Simulation summary

We ran r2SCAN meta-GGA on BaAg2SnS3Se (No. 1) and found that its formation energy is -0.93 eV/atom.